Computed values

r²SCAN + Landauer transport gives interstitial O solute atom at the Σ27 asymmetric grain boundary of bcc Mo, (1 -4 1)/(-11 -4 5), 35.4° (site ranked 27 of 87 from the most stable by a learned potential, 0.79 solute atoms per nm²) (remark: this method missed its lab check on pure metals' clean boundaries) an additional specific resistance due to the solute of 0.067 fΩ m², an AR of 1.01 fΩ m², a mean probability of electron backscattering into the (1 -4 1) grain for incidence from that grain of 55.6 %, a mean probability of electron backscattering into the (-11 -4 5) grain for incidence from that grain of 54.9 % and an areal Landauer conductance of 0.5459 ×10¹⁵ S/m².